r2SCAN + spin-orbit coupling gives TlTi2(PO4)3 [R-3c] a r2SCAN gap with the coupling of 3.03 eV.

r2SCAN predicts that ordered ScGa$_{0.5}$Al$_{1.5}$ [Pmm2] (remark: metallic, and in good metals electrons carry most of the heat) has an electronic thermal conductivity by Wiedemann Franz at 300 K (PBEsol) of 43 W/(m K), a bulk over shear modulus of 1.25, a longitudinal sound speed of 7.11 km/s, a transverse sound speed of 4.42 km/s, a mean sound speed of 4.87 km/s, a Debye temperature of 554 K and a minimum lattice thermal conductivity of 1.3 W/(m K).

r2SCAN+U shifted to the HSE06 gap predicts that Cs2Li2FeO4 [P-1] has a refractive index at long wavelengths of 1.88, an electronic permittivity of 3.54, a refractive index at 589 nm of 1.99, a birefringence at long wavelengths of 0.154, a birefringence at 589 nm of 0.221 and an onset of direct absorption at 1 per μm of 2.54 eV.

r2SCAN gives AmTaN$_{3}$ [Pnma] a magnetic moment of 1.00 μB per atom.